Calculated properties

Q: What does DFT (LDA) give for the (100) surface of CoAlGe (P4/nmm) (9.7 Å film)?
A: The calculated electronic band gap is 0.00 eV.

Q: What does Stillinger-Weber (force field) give for monoclinic CdHgZn2Te4 (Pm)?
A: The average volume per atom is 30.9 Å^3/atom.

Task: estimate the SevenNet-l3i5 (machine-learned potential) result for a neutral Si interstitial in Ca2Al3Si4 (P21) (36-atom cell, from the pure elements).
Answer: E_form 1.73 eV

Q: What does PET-OMat-S (machine-learned potential) give for a neutral vacant arsenic site (VAs) (site 4 of 7) in trigonal Ga8As7Sb (P3m1) (48-site supercell, all Δμ = 0 relative to the elemental phases)?
A: The E_form is 2.92 eV.

Q: What does PET-MAD-S 1.6 (machine-learned potential) give for FrNa2SbS4 (I-42m)?
A: The lowest ω_opt(Γ) (< 0 if imaginary) is 43.22 cm-1.

Q: What does MACE-MPA-0 (machine-learned potential) give for V2Au (C2/m)?
A: The formation energy from the elements is -0.02 eV per atom.

Task: estimate the DFT (r2SCAN) result for a neutral vacant calcium site (VCa) in tetragonal K2Ca2PAs (P4mm) (24-atom supercell).
Answer: M_tot per cell 2 μ_B and highest spin moment of any atom 0.355 μ_B

Q: What does DFT (r2SCAN) give for cobalt incorporated on the manganese sublattice (CoMn) in tetragonal CuMn2S4 (I4_1/amd) (substituted fraction x = 1/8)?
A: The DOS within ~0.4 eV of E_F is 0.344 states/eV per atom, the DOS spin polarization near E_F is 88.88 %, the M_tot per cell is 24 μ_B and the highest spin moment of any atom is 3.655 μ_B.